Crystal	Case	Functional	Remark	¹⁷O NMR quadrupolar coupling parameter C_Q [MHz]
amorphous InGaZnO4	O atom (bonded to 2 In and 1 Ga; to 3 In and 1 Ga without the defect; 1.58 Å from the defect) at interstitial H (charge -1; as a hydroxyl; nearest metals Ga at 2.3 Å, Ga at 2.5 Å, Zn at 2.8 Å, In at 2.9 Å and In at 3.0 Å)	HSE06 on r2SCAN geometries	such values missed their lab check; a learned potential made the glass; it may ionize in a larger cell; metals trap two of the electrons, and in HSE06 such forms are almost never as stable as charge +1; includes a lasting rearrangement of the glass; the sign means little, as η is near 1	3.51